First-principles data

At the r²SCAN level, C solute at the (11-21)[1-100] STGB in hcp Ru (interstitial site, solute coverage 2.39 atoms/nm²) shows a minimum C-Ru distance of 1.93 Å, a Bader charge of the C solute of -0.87 e and an additional expansion perpendicular to the boundary plane vs. the clean boundary of 0.13 Å.
According to r²SCAN, an interstitial carbon impurity at the [1-10]-axis Σ9 (221) symmetric tilt boundary in RuAl (CsCl prototype) (3.75 solutes per nm² of boundary) (remark: the solute changed the boundary's structure) has a minimum C-Ru distance of 2.01 Å, a minimum C-Al distance of 2.08 Å, a Bader charge of the C solute of -1.20 e and an additional expansion perpendicular to the boundary plane vs. the clean boundary of 0.28 Å.